Simulation summary

monoclinic HfO2 [P21/c], C on O's site next to W on Hf's site, in its lowest form at each charge | DFT-HSE06 (remark: the supercell may bias an open shell's anisotropy; its two charges lie on unlike sites or axes; not checked against measurements) | transition level above the valence band top at a hydrostatic volume change of -1.5% (0/-1) 4.275 eV | transition level above the valence band top at a hydrostatic volume change of +1.5% (0/-1) 4.140 eV | transition level above the valence band top at -2% biaxial strain in the (001) plane (0/-1) 4.236 eV | transition level above the valence band top at +2% biaxial strain in the (001) plane (0/-1) 4.199 eV | transition level above the valence band top at -1% strain under uniaxial stress along [100] (0/-1) 4.248 eV | transition level above the valence band top at +1% strain under uniaxial stress along [100] (0/-1) 4.146 eV
SiIN(CH3)2* → SiN(CH3)2* + I* on the Si-terminated Mo5Si3(110) surface | optB88-vdW//rev-vdW-DF2 (remark: the same calculation in rev-vdW-DF2 missed its lab check) | activation barrier from the adsorbed reactant 0.18 eV
a-In–Ga–Zn–O with cation ratio In:Ga:Zn = 3:2:1, O atom (neighbours Ga at 1.90 Å (which has 4 O), Ga at 1.94 Å (3 O), Zn at 2.09 Å (4 O), In at 2.12 Å (6 O); 2.84 Å from the defect) at an O vacancy holding one H (charge -1; as H on metal; the missing O was bonded to 1 In, 1 Ga and 1 Zn; nearest metals In at 1.7 Å, Ga at 1.8 Å, Ga at 2.7 Å, Ga at 3.1 Å and In at 3.7 Å) | LAK ΔSCF on r2SCAN geometries (remark: not checked against measurements; a learned potential made the glass; metals trap two of the electrons, and in HSE06 such forms are almost never as stable as charge +1; includes a lasting rearrangement of the glass; without the cell's charged background, about 0.2 eV higher per unit of positive charge) | core-level O 1s binding-energy shift (relative to its element's mean in the defect-free film) 0.76 eV
a-In–Ga–Zn–O with cation ratio In:Ga:Zn = 4:2:3, In atom (with a share of the trapped electrons; neighbours O at 2.13, 2.20, 2.20 and 2.52 Å; nearest metal In at 2.96 Å; 4.1 Å from the defect) at an O vacancy holding one H (charge -1; as H on metal; the missing O was bonded to 1 In, 1 Ga and 1 Zn; nearest metals Ga at 1.8 Å, Zn at 2.5 Å, In at 2.6 Å, Zn at 3.0 Å and In at 3.5 Å) | HSE06 on r2SCAN geometries (remark: such values missed their lab check, which had only other elements; a learned potential made the glass; it may ionize in a larger cell; metals trap two of the electrons, and in HSE06 such forms are almost never as stable as charge +1) | quadrupole coupling C_Q of ¹¹⁵In -226 MHz | field-gradient asymmetry η 0.52
cyclo[CCCCHCHCH] adsorbed on Si/Ti-terminated Ti5Si3(0001) | rev-vdW-DF2 (remark: the program warned about an electronic state) | shortest bond from adsorbate C to surface Ti 2.10 Å | shortest bond from adsorbate C to surface Si 2.12 Å | longest C-C bond length within the adsorbate 1.44 Å | C-H bond length within the adsorbate 1.09 Å
SiO2(101) (α-cristobalite) terminated by 2.4 OH and 2.4 trimethylsilyloxy groups per nm², band of the Si-O stretch of OH bonded to Si (mixed with the motion of the slab's own bonds; 4 modes per cell), 1.6 nm² surface cell | r2SCAN+rVV10 (remark: one of several forms of this termination) | share of the named motion in the band 77 %
isolated slab of 6 cation layers cleaved from bulk rutile SnO2 (P42/mnm) along the (110) plane, (2×1) slab cell, clean, 2 Al-for-Sn substitution and 1 V_O per 43 Å² surface unit cell, dopants at the slab centre | r2SCAN on r2SCAN+rVV10 geometries (remark: not checked against measurements) | solution energy (taking up corundum and giving off rutile SnO2) 1.057 eV per Al | magnitude of the change on doping in the vacuum-level step 0.08 eV
clean AlN(10-10), Si atom (in C5H16NSi2; bonded to N and 3 C) of reacted SiMe3(NHSiMe3) (split into C5H16NSi2 (on Al and N) and CH3 (on Al)), surface coverage 0.59 nm⁻² | PBEsol ΔSCF on r2SCAN+rVV10 geometries (remark: its lab check passed, but had no case like this; other products may be lower) | core-level Si 2p3/2 binding energy (from the vacuum level of the adsorbate-free surface, calibrated to one measured line) 106.11 eV
a 6-atom Nb cluster on bare wurtzite ZnO(10-10), lowest form found, unreacted with the surface | DFT-PBEsol (remark: the same calculation in r2SCAN+rVV10 missed its lab check; a larger cell may hold a lower, longer shape; rests on an intact structure that is metastable against reacting with the surface; the program warned about an electronic state) | binding energy per atom against free atoms (positive if bound) 5.97 eV
amorphous InZnO_x (In/Zn = 1/2), Zn atom (bonded to 4 O; 2.87 Å from the defect) at an O vacancy (charge 0; the missing O was bonded to 3 Zn; nearest metals Zn at 1.5 Å, Zn at 1.7 Å, Zn at 1.7 Å, Zn at 2.9 Å and Zn at 3.2 Å) | HSE06 on r2SCAN geometries (remark: such values missed their lab check; a learned potential made the glass) | quadrupole coupling C_Q of ⁶⁷Zn -22.7 MHz
Pt2Si [I4/mmm], self-supporting film (orientation (101), thickness 1.32 nm), slab of 12 atomic planes cleaved to leave Pt 0.82 Å above the underlying Si plane on each face, conduction along [010] at 300 K | PBEsol + non-self-consistent spin-orbit coupling on rescaled r2SCAN geometries (remark: not checked against measurements) | ballistic conductance per width (Fermi level shifted by -0.2 eV) 6.10 G₀/nm | ballistic conductance per width (Fermi level shifted by -0.1 eV) 5.82 G₀/nm | ballistic conductance per width (Fermi level shifted by +0.1 eV) 7.49 G₀/nm | ballistic conductance per width (Fermi level shifted by +0.2 eV) 7.17 G₀/nm
zincblende InP, Ta_{In}, net spin moment: 1 μB for charge +1, 2 μB for charge 0 | DD-r2SCAN + one-dimensional multiphonon theory with HSE06 coupling (remark: other routes probably dominate; depends on where the coupling is taken; such values missed their lab check badly, and real capture can be far faster) | direct multiphonon capture cross-section at 300 K (electron capture at charge +1) 1.5e-22 cm²
W on Hf's site near the interface of amorphous HfO2 on monolayer WSe2, 3.4 Å into the amorphous HfO2 from interface 1, at a site bonded to 6 O | TASK (remark: one site in one model; the same calculation in HSE06 missed its lab check) | effective correlation energy U (charge +1) 0.41 eV | effective correlation energy U (charge 0) 0.81 eV | effective correlation energy U (charge -1) 0.29 eV
clean β-Ga2O3 (010) surface, ordered monolayer of the sulfonic acid C8H18O3S (R-SO3H → RSO3* + H*, R = octyl, H* on a surface anion), packing density 4.37 molecules/nm², 3 per supercell | BEEF-vdW on rev-vdW-DF2 geometries (remark: this kind of calculation missed its lab check; such changes were mostly too negative) | change in work function on coating (the step in the vacuum level, with no band bending) -1.14 eV
a bilayer of ZrSSe (S-Zr-Se from the bottom) on ZrSe2 in AbC AcB stacking, sites lettered from the bottom, anions in capitals, strained to a common lattice | rev-vdW-DF2 (remark: not checked against measurements) | electrostatic potential step (vacuum above minus below) 6.6 mV | interlayer shear mode of rigid layers 13.9 cm-1 | interlayer breathing mode of rigid layers 32.9 cm-1
amorphous GaZnO_x (Ga/Zn = 1/1), Ga atom (bonded to 3 O and 2 H; to 4 O without the defect; 1.70 Å from the defect) at an O vacancy holding two H (charge 0; as two H on metals; the missing O was bonded to 2 Ga and 1 Zn; nearest metals Ga at 1.7 Å, Ga at 2.0 Å, Zn at 2.4 Å, Zn at 3.0 Å and Zn at 3.3 Å) | HSE06 on r2SCAN geometries (remark: such values missed their lab check; a learned potential made the glass) | quadrupole coupling C_Q of ⁷¹Ga 16.0 MHz
initial complex formed between GaF2I and HI in the gas phase before protolytic cleavage to GaFI2 and HF, spin multiplicity 1 | r2SCAN-D4//ωB97X-D3(BJ) (remark: not checked against measurements) | enthalpy at 298 K relative to the separated reactants -36.7 kJ/mol
cubic Y2O3, Si_{Y}-O_{i} pair, charge +1, C1 symmetry, atom: the defect's O, with 1 O, 1 Si and 2 Y as neighbours | DFT-r2SCAN | single-atom (Einstein) wavenumber (stiffest axis, with all other atoms held) 735 cm-1 | single-atom (Einstein) wavenumber (middle axis, with all other atoms held) 460 cm-1 | single-atom (Einstein) wavenumber (softest axis, with all other atoms held) 261 cm-1
Ni_i in amorphous Zn2SiO4, q = -1, average of the lowest-energy sites of the cells | DFT-r2SCAN (remark: this method missed its lab check; a learned potential made the glass) | distance from Ni to its nearest atom 1.93 Å
Mo [Im-3m], randomly placed Zr atoms on Mo sites, 6.0 per 100 lattice sites | r2SCAN on PBEsol geometries | density of states at the Fermi level 0.51 states/(eV atom)
amorphous GaZnO_x (Ga/Zn = 5/1), Ga atom (bonded to 4 O; 2.50 Å from the defect) at interstitial H (charge -1; as a hydroxyl; nearest metals Ga at 2.5 Å, Ga at 2.5 Å, Ga at 2.5 Å, Zn at 2.6 Å and Ga at 3.2 Å) | LAK on r2SCAN geometries (remark: such values missed their lab check; a learned potential made the glass; metals trap two of the electrons) | quadrupole coupling C_Q of ⁷¹Ga -23.4 MHz
an O vacancy near the interface of Al2O3 on As-terminated GaAs(001), 5.9 Å into the amorphous Al2O3 from interface 1, the upper As-terminated (001) face of GaAs against Al2O3, total charge +1, reaction: H in the O vacancy → the vacancy + H on a nearby anion | HISS (remark: one path at one site in one model; may include a change elsewhere in the stack; the products have a lower arrangement; not checked against measurements) | reverse barrier 0.97 eV | reaction energy (final less initial state) 1.90 eV
O vacancy near the SiO2 interface on the polar faces of 4H-SiC (model 3), depth 3.8 Å from interface 1 into amorphous SiO2, 4H-SiC Si face (0001), site bonded to 2 Si | HISS (remark: one site in one model; includes a wider rearrangement of the stack; its rebonding leaves an atom further out short of a bond; not converged with the cell's size; the same calculation in HSE06 missed its lab check) | transition level above valence band of 4H-SiC (+2/0) 1.52 eV
C on O's site near the interface of amorphous SiO2 on amorphous InGaZnO4, 2.2 Å into the amorphous InGaZnO4 from interface 2 | DFT-HSE06 (remark: one site in one model; one charge is only metastable; the glass itself may hold the carrier; includes a wider rearrangement of the stack; an unsure charge correction; this method missed its lab check) | transition level above valence band of amorphous InGaZnO4 (+6/+4) 3.52 eV | transition level above valence band of amorphous InGaZnO4 (+6/+2) 3.18 eV
anatase (TiO2), Mg_{Ti}, net spin moment: 2 μB for charge +2, 1 μB for charge +1 | DFT-HSE06 (remark: the same atoms are lower as another defect; the carrier changes its orbital on the way; from an extrapolated curve; such barriers missed their lab check, and real ones can be far lower) | classical capture barrier from the configuration-coordinate curves (electron capture at charge +2) 0.46 eV
reaction AlH3(N(CH3)3)* → AlH3* + N(CH3)3* on Al/Sc-terminated Al3Sc(111) precovered with 3.4 N(CH3)2 per nm², supercell area of 1.16 nm² | harmonic transition-state theory on rev-vdW-DF2 (remark: this method missed its lab check on clean surfaces' barriers; the layer rearranges into a higher form than its reference, and a lower one may exist; an adsorbed state may be short-lived; only an estimate, as no saddle converged; may be too fast, as any rise to the separated fragments isn't counted) | log10 of the forward rate constant in s⁻¹ (200 °C) 9.2 | log10 of the forward rate constant in s⁻¹ (300 °C) 10.0 | log10 of the forward rate constant in s⁻¹ (400 °C) 10.5
3C-SiC [F-43m], Si_{i}, 3C, q = 0, C_2v | PBEsol at r2SCAN's lattice | bond length Si-C (the shortest at the defect) 1.777 Å
lone Au ad-atom on Ag(100) | r2SCAN+rVV10 (remark: this method missed its lab check on barriers) | hopping diffusion barrier in the easiest direction 0.656 eV | barrier for exchange with a surface atom 0.596 eV
amorphous GaZnO_x (Ga/Zn = 1/5), Zn atom (bonded to 5 O; 2.78 Å from the defect) at interstitial H (charge +1; as a hydroxyl; nearest metals Zn at 2.4 Å, Zn at 2.5 Å, Zn at 2.5 Å, Zn at 2.6 Å and Zn at 2.8 Å) | HSE06 on r2SCAN geometries (remark: such values missed their lab check; a learned potential made the glass; includes a lasting rearrangement of the glass) | quadrupole coupling C_Q of ⁶⁷Zn 25.0 MHz
Pd(111) slab, initially bare, with F surface coverage of 5.1 atoms per square nanometre, reaction F(g) → F(surface), 0.79 nm² supercell | RPBE//r2SCAN+rVV10 (remark: r2SCAN+rVV10 missed its lab check; its electronic state is in doubt; r2SCAN+rVV10's magnetism here may be an artefact) | mean reaction energy (from zero up to this coverage) -2.72 eV
an O vacancy with added H near the interface of amorphous Al2O3 on amorphous SiO2, 1.7 Å into the amorphous SiO2 from interface 1 | HISS (remark: one site in one model; not checked against measurements) | binding energy (positive if bound) relative to a free H atom (charge +1 before and after) 4.25 eV | binding energy (positive if bound) relative to a free H atom (charge 0 before and after) 0.44 eV | binding energy (positive if bound) relative to a free H atom (Fermi level at mid-gap of amorphous Al2O3) 3.83 eV | binding energy (positive if bound) relative to a free H atom (Fermi level at the CBM of amorphous Al2O3) 2.46 eV
HI* + Cl* → HCl* + I* over Rh(111) at an Cl precoverage of 6.0 per nm², supercell area of 1.01 nm² | rev-vdW-DF2 (remark: not checked against measurements) | reaction energy (each species adsorbed separately) -0.60 eV